K2O8PbW2 in R-3m, No. 166 was studied in GAM, where its cell volume per atom equals 18 Å³/atom. Within GGA-PBEsol, EuVO4 in I41/a is found to have a cell volume per atom of 12 Å³/atom. Al2As3In3P2 in Cm, No. 8 was studied in r²SCAN, where its cell volume per atom equals 25 Å³/atom. Within GGA-PBEsol, Ni5PdPt2 in Cmmm, No. 65 is found to have a cell volume per atom of 12 Å³/atom. Within OFR2, LaAlGeO5 in C2/c is found to have a cell volume per atom of 12 Å³/atom. Ti2ZrMoSe8 in C2/m was studied in rVV10, where its cell volume per atom equals 23 Å³/atom. Within r²SCAN, CoHf2Sn in P21/m, No. 11 is found to have a cell volume per atom of 19 Å³/atom. Within r²SCAN, Ir3Si2 in P-3m1 is found to have a cell volume per atom of 14 Å³/atom.